Computed values

When CaFCl in P4/nmm (ε_biax = -1.5% in the (001) plane) is calculated with r²SCAN+D3(BJ) (remark: doubtful), the hole effective mass m_h* harmonically averaged over directions is 5.079 m₀. When the scandium tantalum palladium silicide ScTaPd2Si2 in R3m is calculated with BLYP, the hole effective mass m_h* harmonically averaged over directions is 0.974 m₀. We ran PBEsol on RbBSe3 in P21/c (+1.6% biaxial strain parallel to (100), zero out-of-plane strain) and found that its hole effective mass m_h* harmonically averaged over directions is 1.157 m₀, its elastic strain energy is 1.254 meV/atom and its mean in-plane stress (negative in compression) is 0.729 GPa. When Al2PAs in P3m1 (ε_biax = -3% in the (11-20) plane) is calculated with PBE+D3, the hole effective mass m_h* harmonically averaged over directions is 0.373 m₀, the elastic strain energy is 19.48 meV/atom and the mean in-plane stress (negative in compression) is -4.731 GPa. When SbBN2 in R3 is calculated with LDA (remark: doubtful), the hole effective mass m_h* harmonically averaged over directions is 3.333 m₀. When LaKSiS4 in P21/m is calculated with r2SCAN (remark: doubtful), the hole effective mass m_h* harmonically averaged over directions is 0.714 m₀. When Zn3Cd3S5Se in P3m1 is calculated with r2SCAN, the hole effective mass m_h* harmonically averaged over directions is 0.423 m₀. When matlockite-type BaFCl in P4/nmm is calculated with LDA, the hole effective mass m_h* harmonically averaged over directions is 1.315 m₀. We ran TPSS on Ga5P2As2Sb in I-4m2 (ε_biax = +3.6% in the (001) plane) and found that its hole effective mass m_h* harmonically averaged over directions is 0.084 m₀. When GaAlO3 in Cm is calculated with PBE, the hole effective mass m_h* harmonically averaged over directions is 4.059 m₀. We ran r2SCAN on HfCuLi2NaSe4 in P-42m (remark: doubtful) and found that its hole effective mass m_h* harmonically averaged over directions is 1.944 m₀. When orthorhombic SiS2 is calculated with rev-vdW-DF2, the hole effective mass m_h* harmonically averaged over directions is 1.538 m₀. When the lead tin bismuth oxide Pb4Sn2Bi2O13 in Imm2 is calculated with PBE, the hole effective mass m_h* harmonically averaged over directions is 1.638 m₀. When CdPb3Se2Te2 in R3m (+2.25% shear, axes [11-20] and [1-100]) is calculated with PBE, the hole effective mass m_h* harmonically averaged over directions is 0.382 m₀, the elastic strain energy is 0.673 meV/atom and the shear component of the stress tensor is 0.236 GPa. We ran PBEsol on cubic double perovskite WNiSr2O6 (ε_biax = -2.4% in the (111) plane) (remark: doubtful) and found that its hole effective mass m_h* harmonically averaged over directions is 0.689 m₀. When the lithium tantalum niobium oxide Li2TaNbO6 in R3 is calculated with PBEsol, the hole effective mass m_h* harmonically averaged over directions is 2.086 m₀. We ran r2SCAN on Ge2CO6 in C222 (under an applied pressure of 7.5 GPa) (remark: doubtful) and found that its hole effective mass m_h* harmonically averaged over directions is 2.645 m₀. We ran revPBE+D3(BJ) on NaP2BiSe6 in P21 and found that its hole effective mass m_h* harmonically averaged over directions is 1.341 m₀. When MgGeN2 in P3m1 (ε_biax = -1% in the (0001) plane) is calculated with PBEsol (remark: doubtful: the gap is so narrow that the bands may be inverted), the hole effective mass m_h* harmonically averaged over directions is 0.420 m₀. We ran PBE on Ge2SnTiO6 in R3m and found that its hole effective mass m_h* harmonically averaged over directions is 2.236 m₀, its Hill-averaged shear modulus G_H is 36.17 GPa, its polycrystalline Young's modulus (Hill) is 97.85 GPa, its second-order elastic constant C11 is 213.0 GPa and its second-order elastic constant C12 is 120.2 GPa. We ran r2SCAN on SnGe4SeTe4 in Cm (+1% biaxial strain in the (010) plane) and found that its hole effective mass m_h* harmonically averaged over directions is 0.207 m₀, its elastic strain energy is 1.034 meV/atom and its mean in-plane stress (negative in compression) is 0.654 GPa. When Al3PAsSb in Imm2 is calculated with PBE, the hole effective mass m_h* harmonically averaged over directions is 0.236 m₀. We ran GFN1-xTB (tight binding) on SnSi5C6 in P3m1 and found that its hole effective mass m_h* harmonically averaged over directions is 1.214 m₀, its Hill-averaged shear modulus G_H is 124.3 GPa, its polycrystalline Young's modulus (Hill) is 309.1 GPa, its second-order elastic constant C11 is 397.1 GPa and its second-order elastic constant C12 is 127.8 GPa. When OsRuAs4 in P2/m is calculated with GLLB-SC, the hole effective mass m_h* harmonically averaged over directions is 0.277 m₀.